{"formula": "α-cristobalite SiO₂(101) with 4.9 NH₂ per 100 Å²", "case": "etch step (*O)3Si(OH) + H2O(g) + H2O(g) → (*O)2Si(OH)2 + *OH + H2O(g) (H2O breaking the Si-O back bond, with a second H2O as the proton's relay), cell area 1.63 nm²", "xc": "RPBE//r²SCAN+rVV10", "remark": "r2SCAN+rVV10 missed its lab check on barriers; a lower path may exist; the surface is metastable, as it has a lower form", "activation barrier relative to the adsorbed reactants [eV]": 2.12, "E_TS (relative to separated reactants) [eV]": 1.66, "transition-state energy relative to the adsorbed products [eV]": 0.46}